{"formula": "α-cristobalite SiO2(101) with 4.9 single silanols per nm²", "case": "band of the O-H stretch of weakly hydrogen-bonded OH bonded to Si (the higher in wavenumber of 2 such; one mode per cell) at the reacting site after the step O-SiMe3* + MoO2Cl2 → O-MoO2Cl* + SiMe3Cl (earlier: SiMe3(NMe2) binds at O-H and loses NMe2 as HNMe2), 1.6 nm² cell", "xc": "rev-vdW-DF2", "remark": "such values missed their lab check in r2SCAN+rVV10; the product may have lower forms", "vibrational frequency in the harmonic approximation [cm⁻¹]": 3626}